Computed values

[DFT (LDA)] Cu2SiSe3 (space group Cmc21), (100) surface, 11.5 Å film: VBM depth below vacuum = 4.98 eV
[DFT-PBEsol] tetragonal Au6Pd (space group P4/mmm), neutral Pd self-interstitial (Pd(i)), 28-atom cell: electronic density of states near the Fermi level (within about 0.4 eV) = 0.321 states/eV per atom
[DFT (LDA)] Ca3InGa, (001) film, about 8 Å thick ({110} on the underlying tetragonal axes): work function Φ = 3.38 eV
[rVV10] monoclinic MoZnO4 (space group P2/c), Mg substitutional on Mo (Mg(Mo)), 1 in 4 (remark: doubtful: it includes the strain energy of another functional's geometry): ΔE_sub = 6.73 eV
[DFT (r2SCAN)] MgW2O6 (space group Pmn21), Ca substituting for Mg, 1 in 4: ΔE_sub = -1.68 eV
[BEEF-vdW] BaMnS2O8 (space group P321), neutral Li interstitial, 36-atom cell: cell spin magnetic moment = 14 Bohr magnetons, largest local magnetic moment (spin contribution) = 4.294 Bohr magnetons
[DFT-PBEsol] TiNi2CuAl2 (space group Amm2), neutral Cu-on-Ti antisite, 24-atom cell: electronic density of states near the Fermi level (within about 0.4 eV) = 0.622 states/eV per atom
[DFT-PBEsol] rhombohedral Zn3AuMg4(10-10) surface (space group R-3m), 5.3 Å film: surface energy σ = 0.83 J m-2
[PBEsol+D3(BJ)] Na2TlPO4 (space group I-42m), (100) surface, 14.1 Å film: E_vac − E_CBM = 3.13 eV
[MACE-MPA-0 (machine-learned potential)] monoclinic Ir3Ru (space group C2/m), neutral Ru-site vacancy (V(Ru)), 32-atom cell, Ir-rich: E_form = 1.78 eV
[DFT (r2SCAN)] Mg2ZnS2Se (space group Cmc21), (110) surface, 12.0 Å film: E_vac − E_CBM = 3.12 eV
[PBEsol+D3(BJ)] tetragonal GaZn2CuTe4 (space group I-42m), Br substitutional on Te (Br(Te)), 1 in 16 (remark: doubtful: it includes the strain energy of another functional's geometry): ΔE_sub = 0.10 eV
[DFT (r2SCAN)] Chevrel-phase Mo6NaSe8, P substitutional on Se (P(Se)) (next to 4 Mo), 1 in 16: ΔE_sub = 0.84 eV
[PET-OMat-S (machine-learned potential)] tetragonal AuUSb2 (space group P4/nmm), neutral U-site vacancy (V(U)), 32-atom cell, from the pure elements: E_form = 1.20 eV
[PET-OMat-S (machine-learned potential)] tetragonal AuNb(110) surface (space group P4/mmm), 8.0 Å film: surface energy σ = 1.71 J m-2
[hybrid DFT (HSE06)] SrAu2Sn2 (space group P21/m): calculated band-gap energy = 0.00 eV
[r2SCAN-L] IrWO5 (space group Amm2): electronic density of states near the Fermi level (within about 0.4 eV) = 0.269 states/eV per atom
[DFT-PBEsol] hexagonal Laves phase Cr2Nb(10-10) surface, 12.6 Å film: electronic density of states near the Fermi level (within about 0.2 eV) = 1.162 states/eV per atom
[mBJ] rhombohedral CuNO3 (space group R-3c): median optical transition energy E_med = 1.145 eV
[DFT (LDA)] trigonal Sn2GeSeTe2 (space group P3m1), neutral Se-site vacancy (V(Se)) (next to 3 Ge and 3 Sn), 48-atom cell: calculated largest gap near E_F = 0.237 eV, calculated E_gap (HOMO-LUMO) = 0.000 eV
[DFT (LDA)] orthorhombic Al3Ag(010) surface (space group Pmmn), 8.0 Å film (remark: doubtful: it includes the strain energy of another functional's geometry): surface energy σ = 1.21 J m-2
[DFT (r2SCAN)] ScPtSn (space group F-43m), (110) surface, 11.2 Å film: calculated band-gap energy = 0.00 eV
[DFT-PBEsol] tetragonal PtIrTiMg (space group I-4m2): heat of formation = -0.79 eV atom⁻¹
[optPBE-vdW] tetragonal SnZn4La2Ge3 (space group P-4m2), neutral Zn-site vacancy (V(Zn)) (site 3 of 3), 30-atom cell, from the pure elements (remark: doubtful: it includes the strain energy of another functional's geometry): E_form = -0.78 eV